DFT results

At the vdW-DF2 level, Ni8Te (nickel telluride) [I4/mmm] shows a net spin moment of 0.2 μB per atom.

According to HSE06 hybrid DFT, intermetallic FePt5 [P4/mmm] has a net spin moment of 0.9 μB per atom.

At the DFT (PBEsol) level, the (1 1 0) facet of CrTaC2 (chromium tantalum carbide) [P4/mmm] (10.8 Å film) (remark: doubtful) shows a net spin moment of 0.2 μB per atom.

At the r2SCAN meta-GGA level, the (0 1 0) facet of HfTiV2O8 (hafnium titanium vanadium oxide) [Cmmm] (9.9 Å film) shows a net spin moment of 0.2 μB per atom.

According to DFT (PBEsol), Ba2UNiO6 (barium uranium nickel oxide) [Fm-3m] (remark: doubtful) has a net spin moment of 0.2 μB per atom.

At the DFT (PBEsol) level, ordered PuAs0.75P0.25 [Pm-3m] shows a net spin moment of 2.5 μB per atom.

According to HSE06 hybrid DFT, Nd2CN2O2 [P-3m1] has a net spin moment of 0.9 μB per atom.

At the HSE12s level, NpAsTe [P4/nmm] shows a net spin moment of 1.3 μB per atom.